Simulation summary

1. ordered TiSi0.75Ge0.25 (P2/m), (001) plane strained biaxially by -1.2%: optB88-vdW density of states within about 0.2 eV of the Fermi level 0.529 states/eV per atom
2. ordered MnSe0.5Te0.5 (P4/mmm): GGA-PBEsol (remark: not the ground state) density of states within about 0.2 eV of the Fermi level 0.570 states/eV per atom, mean Fermi velocity 4.697 10⁵ m/s, spin polarisation near the Fermi level -15.95 %, largest spin moment on one atom 4.108 μB
3. RhCo (P-6m2): rSCAN density of states within about 0.2 eV of the Fermi level 0.792 states/eV per atom, mean Fermi velocity 4.572 10⁵ m/s, spin polarisation near the Fermi level -48.95 %, largest spin moment on one atom 2.083 μB
4. 1T-chromium ditelluride: DFT-LDA density of states within about 0.2 eV of the Fermi level 0.543 states/eV per atom, mean Fermi velocity 4.745 10⁵ m/s, spin polarisation near the Fermi level 56.08 %, largest spin moment on one atom 2.540 μB